DFT results

When a single Sn adatom on β-Si3N4(10-10) with 4.5 NH2 and 4.5 NH per nm² (unreacted with the surface) is calculated with r2SCAN+rVV10 (remark: this method missed its lab check; may include a change of the surface itself), the energy required to remove the adatom from the surface to vacuum as a free atom is 1.44 eV.